First-principles data

According to LAK, S_{Br} (4-fold site) in CsAgBr2 (P21/m, #11) (1 out of 16) (remark: doubtful: it includes the strain energy of another functional's geometry) has a substitutional energy of 2.0 eV.